Simulation summary

crystal & symmetry & method & atomic volume [Å^3/atom] \\
\hline
NpRhKS₃ & No. 63 & r2SCAN & 23.8 \\
Ba₆Te₄O₁₂Cl₄ & No. 12 & r2SCAN & 21.5 \\